Task: estimate the r²SCAN result for Be8SeO7 (space group P3m1, No. 156).
Answer: mass per unit volume 3.404 g/cc, ⟨dNN⟩ 1.687 angstrom, lattice parameter a 5.696 angstrom, cell length c 4.566 angstrom, mean interatomic distance between oxygen and its 4 nearest neighbouring atoms 1.700 angstrom and mean interatomic distance between selenium and its 4 nearest neighbouring atoms 2.044 angstrom